{"formula": "HfZr2CN2", "sg": "P3m1", "case": "(11-20) in-plane biaxial strain of -3%", "xc": "PET-OMAD-S (machine-learned potential)", "volume per atom [Å3/atom]": 11.5}